Simulation summary

With WC, we obtain for YIrAl (P-62m) a volume of 18.8 Å³/atom.